With PBE0@PBE, we obtain for hexagonal CdF2 [P6_222, no. 180] a computed band gap of 6.58 eV. Experiment gives CdF2 (cubic fluorite, Fm-3m) a band gap of 8.0 eV.
Calculations on orthorhombic ordered As2S2Te0.5Se0.5 [Imm2, no. 44] (+3% strain along [100], no Poisson relaxation) with LDA yield a computed band gap of 1.36 eV.